Computed values

| crystal | system | functional | remark | result |
|---|---|---|---|---|
| Si vacancy with added 2 H near the interface of SiO2 on Si(001) (model 3) | 3.4 Å into the Si from interface 1 | HSE | one site in one model; this method missed its lab check | isotropic Si-29 hyperfine coupling constant of the atom with the largest spin density, charge state +1 -190.7 MHz |
| interstitial H near the interface of SiO2 with the polar 4H-SiC faces, (0001) and (000-1) | 1.2 Å into the amorphous SiO2 from interface 1, the Si face, (0001), of 4H-SiC against SiO2, bonded to 1 C at charge +2, bonded to 1 Si at charge -1 | HSE | one site in one model; this method missed its lab check | isotropic Si-29 hyperfine coupling constant of the atom with the largest spin density, charge state 0 -517.9 MHz |